* WMoN [R3m], at 1.5 GPa: WC density of states within about 0.2 eV of the Fermi energy 0.545 states/eV per atom, mean carrier speed at the Fermi energy 4.063 10⁵ m/s
* PtMn3 [Pm-3m]: DFT-PBEsol density of states within about 0.2 eV of the Fermi energy 1.186 states/eV per atom, spin polarisation in the vicinity of the Fermi level 17.46 %, maximum spin magnetic moment on a single atom 0.614 Bohr magnetons [measured: ordered moment = 3 μB (cubic, for Mn, 77 K)]